First-principles data

We ran r2SCAN molecular dynamics on the recoil ejection of OH from the surface of rearranged form of bare monoclinic HfO2(001), then modified (added HCl: 0.9 per nm²) (1.06 nm² cell, 0 K, one simulation of a 7.646 eV kick along the outward normal to the whole OH unit, which is anchored by 2 O-Hf bonds and whose O sits 0.94 Å below the top atom) and found that its OH kinetic energy perpendicular to the surface at 73.22 fs is 0.73 eV. We ran rev-vdW-DF2 on H substituting for one Al atom at a depth of 2.8 Å in Al-terminated RuAl(100) (H in a side position in the vacancy, including vacancy formation) and found that its Δz of H from the topmost clean-surface atoms (positive outward) is -3.82 angstrom, its off-site relaxation distance of hydrogen is 1.12 angstrom, its minimum H–Ru interatomic distance is 1.81 angstrom, its minimum H–Al interatomic distance is 2.09 angstrom, its Bader charge on H is -0.20 e and its maximum displacement of the host atoms is 0.14 angstrom. When Ge migration by the interstitial mechanism in VN (P-6m2) is calculated with PBEsol on r2SCAN geometries (remark: not checked against measurements), the migration barrier in all three dimensions is 1.59 eV, the dissolution energy of Ge at the rate-limiting saddle point (reference: bulk germanium) is 13.33 eV, the true interstitial energy above the ground-state configuration on a host lattice site is 0.23 eV and the migration barrier for purely interstitial diffusion, without occupying a host lattice site is 1.36 eV. When the reaction IrCl(CO)3* → IrCl(CO)2* + CO* on Si-terminated IrSi(011) (axes b < a < c) precovered with 7.6 Si per nm² (cell cross-section 1.57 nm^2) is calculated with harmonic transition-state theory on r2SCAN+rVV10//rev-vdW-DF2 (remark: the same calculation in rev-vdW-DF2 missed its lab check on clean surfaces' barriers; only an estimate, as no saddle converged; may be too fast, as any rise to the separated fragments isn't counted), the common logarithm of the reaction probability per molecule striking the surface from the gas at 300 °C is 0.0.